Q: What does DFT (PBEsol) give for B randomly substituted for Si in cobalt monosilicide (P213, cubic) (defect concentration 6% on the Si sublattice, 3.1 per 100 sites overall, FM starting configuration)?
A: The closest B···B contact is 2.61 Å, the closest B···Si contact is 2.53 Å, the closest B···Co contact is 2.08 Å, the closest Si···Si contact is 2.60 Å, the closest Si···Co contact is 2.22 Å and the closest Co···Co contact is 2.49 Å.